| formula | symmetry | theory | result | experiment |
|---|---|---|---|---|
| TiAl3 | I4/mmm | r2SCAN meta-GGA | permittivity at 633 nm (ε1) 8.8; permittivity at 633 nm (ε2) 26 | - |
| Bi2NiZrO6 | P21/c, #14 | r²SCAN+U | electrons per atom (filled shells, Zr 4d) 1.8; band centre from the valence band top (filled shells, Zr 4d) -3.71 eV; electrons per atom (filled shells, O 2p) 5.0; band centre from the valence band top (filled shells, O 2p) -2.75 eV | - |
| Co2FeAl | P4/mmm, #123 | r2SCAN meta-GGA | magnetisation 1.32 T; spin polarisation at Fermi level 55 % | Co2FeAl (Fm-3m): saturation magnetisation = 1.23 T (bulk) |
| Cu6Zn8Ge | R-3, #148 | r2SCAN meta-GGA | electrons per atom (filled shells, Ge 4p) 3.6; band centre from the Fermi level (filled shells, Ge 4p) -3.86 eV | - |
| BaZnCo2F8 | P-1, #2 | r²SCAN+U | gap slope with pressure 16.4 meV/GPa; theoretical gap slope with log volume -0.77 eV; theoretical least direct gap slope with log volume -0.77 eV; log moment slope with log volume 0.02; hydrostatic bulk modulus 47.1 GPa | - |
| La4SnPSe2 | P2/m | r²SCAN+rVV10 | band centre from the Fermi level (filled shells, Sn 5p) -1.25 eV; electrons per atom (filled shells, P 3p) 3.8; band centre from the Fermi level (filled shells, P 3p) -2.48 eV; electrons per atom (filled shells, Se 4p) 4.5; band centre from the Fermi level (filled shells, Se 4p) -4.02 eV | - |
| C20H36N4O10 | P-1, #2 | r²SCAN+rVV10 | electron density of states mass 5.7 m_e; effective density of conduction states at 300 K 3.4e+20 per cm³; distance to the next conduction band 0.00 eV; hole density of states mass 16 m_e; effective density of valence states at 300 K 1.6e+21 per cm³; distance to the next valence band 0.00 eV | - |
| Sc5Sb4Se | Immm, #71 | r2SCAN meta-GGA | absorption of a small sphere in water (400 to 700 nm) 13 μm²/μm³; absorption of a small sphere in water (700 to 1350 nm) 5.8 μm²/μm³ | - |